Calculations on calcite-type scandium borate (space group #167) (-2% biaxial strain in the (11-20) plane) with GGA-PBE yield an electron effective mass of 1.45 electron masses.

With LDA, we obtain for Zn2NiO3 (space group #164) (-3% biaxial strain in the (0001) plane, other dimensions held) a calculated band gap of 0.62 eV.

With GGA-PBEsol, we obtain for WMoN2 (space group Pmc21) a longest distance from W to its first shell of neighbours of 2.180 Å.

With GGA-PBEsol, we obtain for Ba2LaNbO6 (space group #12) (-2.4% biaxial strain in the (010) plane, other dimensions held) a calculated band gap of 3.13 eV.

Calculations on ordered Mg0.5Cd0.5Te (space group #160) (-3% biaxial strain in the (0001) plane, other dimensions held) with GGA-PBEsol yield a hole mass (harmonic mean over directions) of 0.259 m_e, an energy relative to the unstrained cell of 18.94 meV/atom and a mean in-plane stress, positive in tension of -3.075 GPa.

Calculations on HfTi2IrSi4 (space group #6) (+1.5% biaxial strain in the (001) plane) with GGA-PBE yield a density of states within about 0.2 eV of the Fermi level of 0.490 states/eV per atom.

Calculations on PdAuSn8 (space group #21) with PET-OMat-S (machine-learned potential) yield a volume of 25.7 Å³ per atom.

With PET-OMat-S (machine-learned potential), we obtain for Sc2GaN3 (space group #164) a formation energy of -1.30 eV per atom.

Calculations on CaNi2GaSi (space group #107) with PET-OMat-S (machine-learned potential) yield a shear modulus (Hill average) of 29.65 GPa, a Young's modulus (Hill average) of 79.88 GPa, an elastic constant C11 of 134.4 GPa, an elastic constant C12 of 36.77 GPa, an elastic constant C13 of 82.64 GPa and an elastic constant C33 of 123.5 GPa.

Calculations on orthorhombic NiGe (space group Pnma) (-3.6% biaxial strain in the (001) plane) with WC yield a density of states within about 0.2 eV of the Fermi level of 0.361 states/eV per atom.

With GGA-PBE, we obtain for an isolated sheet of SnMgO2 (+2% biaxial strain in its plane) a hole mass (harmonic mean over directions) of 1.455 m_e, an energy relative to the unstrained cell of 2.489 meV/atom and a mean in-plane stress, positive in tension of 1.670 N/m.

With PET-OMat-S (machine-learned potential), we obtain for LiAg2PS4 (space group I-42m) a volume of 21.6 Å³ per atom.

With GGA-PBEsol, we obtain for Zr3Ta3C4 (space group P3m1) (remark: doubtful) a density of states within about 0.2 eV of the Fermi level of 0.615 states/eV per atom.

Calculations on B20 manganese monosilicide (space group #198) with GGA-PBE yield a density of states within about 0.2 eV of the Fermi level of 0.605 states/eV per atom, a spin polarisation near the Fermi level of -54.59 % and a largest spin moment on one atom of 1.023 μB. As measured, MnSi (P213) has an ordered moment of 0.4 μB (B20, for Mn, approximate, low-temperature helical phase).

With r²SCAN, we obtain for Ga4As3Bi (space group #25) (+1.5% biaxial strain in the (001) plane) a longest distance from As to its first shell of neighbours of 2.506 Å and a strain normal to the (001) plane of -1.330 %.

Calculations on KSrLaWO6 (space group #216) with revPBE (remark: doubtful) yield an electron effective mass of 0.72 electron masses.

Calculations on α-sodium disulfide (space group #189) (+2.4% biaxial strain in the (0001) plane) with PBE+D3(BJ) yield an electron effective mass of 0.38 electron masses.

Calculations on NbW2ReSe8 (space group #156) (+3% shear strain between [11-20] and [1-100]) with PBE+D3(BJ) yield a mean distance to the nearest neighbour of 2.535 Å, a shortest distance from Re to its first shell of neighbours of 2.502 Å and a longest distance from Re to its first shell of neighbours of 2.531 Å.

With GGA-PBEsol, we obtain for rock-salt barium selenide (space group #225) (at 2 GPa) a calculated band gap of 1.75 eV. Experimentally, BaSe (NaCl structure, Fm-3m) at ambient pressure has a band gap of 3.42 eV (2 K, indirect, X-Gamma).

Calculations on yttrium scandate (space group #194) (+1.5% biaxial strain in the (0001) plane) with GGA-PBE yield an energy relative to the unstrained cell of 4.872 meV/atom and a mean in-plane stress, positive in tension of 3.842 GPa.

With WC, we obtain for MgCd2S3 (space group P63mc) (+2% biaxial strain in the (10-10) plane) a calculated smallest direct gap of 1.298 eV.

Calculations on NbAs2 (space group I4/mmm) with rev-vdW-DF2 yield a density of states within about 0.2 eV of the Fermi level of 0.502 states/eV per atom and a mean Fermi velocity of 7.887 10⁵ m/s.

With SevenNet-0 (machine-learned potential), we obtain for PbCaNb2O6 (space group #123) a volume of 13.5 Å³ per atom.

Calculations on rock-salt calcium telluride with HSEsol yield a calculated smallest direct gap of 3.433 eV.